First-principles data

Compound  Case  Theory  Remark  Stable charge with the Fermi level at the VBM of Si [e]  Stable charge with the Fermi level at the CBM of Si [e]
H interstitial close to the Si(001)/HfSiO$_{4}$ interface  6.8 Å into the amorphous HfSiO4 from interface 1, the upper (001) face of Si against HfSiO4, bonded to 1 O at charge +1, bonded to 1 Hf at charge -1  HSE06 hybrid DFT  one site in one model; shallow levels aren't counted  1  -1
O vacancy with added OH near the interface of SiO2 on Si(001) (model 2)  0.8 Å into the Si from interface 1  TASK  one site in one model; shallow levels aren't counted; a lower structure may be missing  1  -1